Calculated properties

The reaction O-Ti(OEt)3* + H2O → O-Ti(OH)(OEt)2* + EtOH (co-reactant's ligand exchange; following O-H* + Ti(OEt)4 → O-Ti(OEt)3* + EtOH; the grafted Ti is bonded to one O of the surface) on α-cristobalite SiO2(101) with 4.9 single silanols per nm² (1.63 nm² cell) was studied in transition-state theory on r²SCAN+rVV10 (remark: this method missed its lab check on barriers; the products lie above the transition state), where its log10 of the rate constant of crossing the barrier in s⁻¹ (from the adsorbed state, 100 °C) equals 10.3, its log10 of the rate constant of crossing the barrier in s⁻¹ (from the adsorbed state, 200 °C) equals 10.8, its log10 of the rate constant of crossing the barrier in s⁻¹ (from the adsorbed state, 300 °C) equals 11.1 and its log10 of the rate constant of crossing the barrier in s⁻¹ (from the adsorbed state, 400 °C) equals 11.3.